Calculated properties

Ge2SiN4 (R3m, #160); PBEsol; mean atomic volume 9.5 Å3/atom
LiNiO6Cl (P312, #149), biaxially strained by +1% in the (11-20) plane; PET-MAD-S 1.6 (machine-learned potential); mean atomic volume 9.6 Å3/atom